When the neutral V<sub>Au</sub> defect (4-fold site) in trigonal Sr<sub>3</sub>Mg<sub>2</sub>Au<sub>4</sub>Ga<sub>2</sub> [No. 164] (33-atom supercell, referenced to the pure elements) is calculated with HSE06 (remark: doubtful: it includes the strain energy of another functional's geometry), the E<sub>form</sub> is 1.46 eV.

When the neutral Ag<sub>i</sub> defect in trigonal AuAgF<sub>6</sub> [No. 149] (24-atom supercell, referenced to the pure elements) is calculated with r2SCAN+rVV10, the E<sub>form</sub> is -0.74 eV.

When the neutral Sc<sub>Mg</sub> defect in monoclinic Mg<sub>2</sub>ScZn<sub>9</sub> [No. 12] (36-atom supercell, referenced to the pure elements) is calculated with PBEsol, the E<sub>form</sub> is -1.08 eV.

We ran r2SCAN on the neutral Gd<sub>Sr</sub> defect in cubic SrGd<sub>2</sub>O<sub>4</sub> [No. 227] (28-atom supercell, referenced to the pure elements) and found that its E<sub>form</sub> is 0.79 eV.

When a neutral Pt vacancy in Pt4Pd5Ge4 [P-1] (26-atom cell, from the pure elements) is calculated with LDA (remark: doubtful: it includes the strain energy of another functional's geometry), the E<sub>form</sub> is 1.12 eV.

We ran BEEF-vdW on the neutral V<sub>Pd</sub> defect in rhombohedral Pd<sub>3</sub>AuP<sub>8</sub> [No. 148] (24-atom supercell, referenced to the pure elements) (remark: doubtful: it includes the strain energy of another functional's geometry) and found that its E<sub>form</sub> is 3.47 eV.

We ran PET-MAD-S 1.6 (machine-learned potential) on a neutral Ge vacancy (site 1 of 5) in Sn2Ge5Se2Te5 [Cm] (42-atom cell, from the pure elements) and found that its E<sub>form</sub> is -0.16 eV.

When the neutral V<sub>Pd</sub> defect in monoclinic Pd<sub>2</sub>Ag<sub>5</sub> [No. 12] (Ag-rich environment, 28 atoms per supercell) is calculated with MS1 (remark: doubtful: it includes the strain energy of another functional's geometry), the E<sub>form</sub> is 0.82 eV.

We ran PBEsol on the neutral V<sub>Al</sub> defect in tetragonal Sc<sub>5</sub>Ag<sub>4</sub>Al [No. 123] (40-atom supercell, referenced to the pure elements) and found that its E<sub>form</sub> is 1.79 eV.

We ran SevenNet-0 (machine-learned potential) on the neutral V<sub>Ta</sub> defect in orthorhombic TaO<sub>2</sub>F [No. 74] (32-atom supercell, referenced to the pure elements) and found that its E<sub>form</sub> is 14.73 eV.

We ran r2SCAN+SOC on the neutral Ba<sub>i</sub> defect in tetragonal Ba<sub>2</sub>S [No. 129] (S-rich environment, 24 atoms per supercell) (remark: doubtful: it includes the strain energy of another functional's geometry) and found that its E<sub>form</sub> is 4.14 eV.

When the neutral Nb<sub>i</sub> defect in monoclinic PdNb<sub>2</sub>Se<sub>6</sub> [No. 12] (27-atom supercell, referenced to the pure elements) is calculated with LDA (remark: doubtful: it includes the strain energy of another functional's geometry), the E<sub>form</sub> is -0.07 eV.

We ran r2SCAN+SOC on the neutral V<sub>Nb</sub> defect (site 1 of 3) in tetragonal Ta<sub>2</sub>Nb<sub>5</sub> [No. 139] (Nb-rich environment, 35 atoms per supercell) and found that its E<sub>form</sub> is 3.00 eV.

When a neutral Sc vacancy (8-fold site) in Sc3Ir2Cu [P4/mmm] (24-atom cell, from the pure elements) is calculated with r2SCAN+SOC, the E<sub>form</sub> is 4.34 eV.

When the neutral Se<sub>Sb</sub> defect (site 2 of 3) in triclinic ScSb<sub>3</sub>Se<sub>6</sub> [No. 1] (30-atom supercell, referenced to the pure elements) is calculated with HSE06+D3(BJ) (remark: doubtful: it includes the strain energy of another functional's geometry), the E<sub>form</sub> is 1.79 eV.

When the neutral F<sub>i</sub> defect in triclinic Ga<sub>5</sub>Al<sub>3</sub>P<sub>5</sub>As<sub>3</sub> [No. 1] (32-atom supercell, referenced to the pure elements) is calculated with WC (remark: doubtful: it includes the strain energy of another functional's geometry), the E<sub>form</sub> is -2.39 eV.